At the r2SCAN+U level, BaNi₂(AsO₄)₂ [R-3] shows a r2SCAN+U BTE phonon MFP at 50% thermal conductivity accumulation at 300 K of 16.9 nm and a four-phonon contribution to the total scattering rate of heat-carrying phonons at 300 K (BTE, r2SCAN+U) of 9.0 %.
At the r2SCAN+U level, Ni₂FeTi₃(PO₄)₆ [R3] shows a r2SCAN+U BTE phonon MFP at 50% thermal conductivity accumulation at 300 K of 41.9 nm and a four-phonon contribution to the total scattering rate of heat-carrying phonons at 300 K (BTE, r2SCAN+U) of 11.2 %.